Simulation summary

* BaPbSr₂Hf₄O₁₂ in #139, at 15 gigapascals: PET-MAD-S 1.6+D3(BJ) (machine-learned potential) volume 13 Å³/atom